| Crystal | System | Theory | Remark | Result |
|---|---|---|---|---|
| an adatom of Zr on free-standing monolayer h-BN | - | dielectric-dependent range-separated hybrid r2SCAN | the conduction band edge is a weakly bound state; such values missed their lab check | donor ionization energy (0/+) 3.99 eV |
| interstitial O2 in amorphous In-Zn-O (In:Zn = 1:5) | at a site beside a void where it rests at charge 0 as a triplet O2 molecule, with O bonded to Zn at 2.33 Å, Zn at 2.38 Å, Zn at 2.41 Å, and O bonded to Zn at 2.23 Å, Zn at 2.45 Å | HISS | a learned potential made the glass; not checked against measurements, and a related check on crystals missed; one site in one model | Ec − ε(2-/-) 0.64 eV |
| interstitial O in amorphous In-Ga-O with an In/Ga atomic ratio of 1/5 | at a site where it rests at charge 0 as a peroxide ion, with O bonded to Ga at 1.86 Å, Ga at 2.35 Å, and O bonded to Ga at 2.04 Å, Ga at 2.19 Å, In at 2.32 Å | HISS | a learned potential made the glass; not checked against measurements, and a related check on crystals missed; one site in one model; includes a lasting rearrangement of the glass | Ec − ε(2-/0) 1.84 eV; ε(2-/0) − Ev 2.43 eV |
| Cl occupying the oxygen site in amorphous 3:1:1 In-Ga-Zn oxide | O site originally coordinated by Ga (1.83 Å) and two In (2.07 and 2.20 Å) | DD-PBE0 | a learned potential made the glass; not checked against measurements; one site in one model; one of its charges may have a lower form; includes a lasting rearrangement of the glass | Ec − ε(-/+) -1.09 eV |
| interstitial O in amorphous In-Zn-O with an In/Zn atomic ratio of 5/1 | where the defect of charge 0 is a peroxide species, each O coordinated to Zn and In, the first at 1.95 and 2.36 Å, the second at 2.12 and 2.15 Å, respectively | HISS | a learned potential made the glass; not checked against measurements, and a related check on crystals missed; a single hole may be bound too weakly; one site in one model; includes a lasting rearrangement of the glass | Ec − ε(-/0) 0.02 eV |
| S_P in single-layer phosphorene without substrate | - | r2SCAN+rVV10 | such values missed their lab check | Ec − ε(-/0) -0.11 eV |
| N occupying the oxygen site in amorphous 2:1:3 In-Ga-Zn oxide | on an O site originally bonded to Ga (1.86 Å), Zn (1.95 Å), Ga (1.95 Å) | DD-PBE0 | a learned potential made the glass; not checked against measurements, and a related check on crystals missed; one site in one model | Ec − ε(-/+) 0.83 eV; ε(-/+) − Ev 2.16 eV |
| H interstitial in 1:1:1 (In:Ga:Mg) amorphous In-Ga-Mg oxide | realization no. 3 of the 154-atom cell | DD-PBE0 | a learned potential made the glass; not checked against measurements | E_CBM − ε(+1/-1) for the lowest-energy site at each q (hydride only at q = -1) -0.08 eV; (+1/-1) charge transition level below the conduction band minimum, between the most stable site of each charge state 0.19 eV |